Simulation summary

formula; space group; functional; remark; result
Ga5AlSb6; P31m; GGA-PBEsol; -; "min. optical phonon freq. at Γ (imag. as negative) 38.27 cm-1; mean phonon thermal conductivity κ_ph at a temperature of 300 K 23.05 W m-1 K-1; phonon thermal conductivity κ_ph in the plane normal to c at 300 K 22.90 W m-1 K-1; c-axis κ_lat at 300 K 23.36 W m-1 K-1; lattice thermal conductivity (κ_xx + κ_yy + κ_zz)/3 at 300 K with one isotope per element 23.52 W m-1 K-1"
YZrTaO₆; P4₂nm, no. 102; SevenNet-l3i5 (machine-learned potential); -; volume per atom 13.4 Å3/atom
TiGe₃C₄; R3m, no. 160; GGA-PBEsol; -; calculated smallest valence-to-conduction band gap at the same k-point 1.678 eV
NbVPt₂; P4/mmm, no. 123; PET-OMat-S (machine-learned potential); without LO-TO splitting; highest phonon wavenumber at q = 0 (without LO–TO splitting) 244 cm-1
ScAlBi2O6; Cm; LDA; -; volume per atom 12.7 Å3/atom
YHfCu₄Al₂; P6̄m2, no. 187; GGA-PBEsol; -; ρ(300 K) 21.2 μΩ cm
Li₂RhIn; F4̄3m, no. 216; GGA-PBEsol; -; volume per atom 15.1 Å3/atom
TiAuZn₂; P4/mmm, no. 123; r²SCAN; -; "density of states N(E) averaged over approximately E_F ± 0.2 eV 0.871 states/eV per atom; average v_F 3.806 10⁵ m/s"